Calculated properties

r²SCAN shifted to the HSE06 gap predicts that Ba2InNpO6 (space group Fm-3m, #225) has a long-wavelength limit of the optical refractive index n∞ of 1.99, a high-frequency dielectric constant of 3.96, an index of refraction n for 589 nm light of 2.03, a V-number of 34, an E_onset (direct absorption, α = 1/μm) of 3.18 eV and a computed optical absorption onset relative to Eg of 0.26 eV.